With rev-vdW-DF2, we obtain for CH3CH(CH3)NCHCNC(CH2)CH3* dissociation to CH3CH(CH3)NCHC* + CH3C(CH2)N* on NiSi2(111)-Si a N–C distance in the transition state, breaking bond of 1.99 Å, an abs(ν_imag) at the TS, rigid slab of 397 cm⁻¹, a net Bader charge of the adsorbate at the transition state of -2.41 e and a zero-point energy correction to the forward activation energy of -0.07 eV.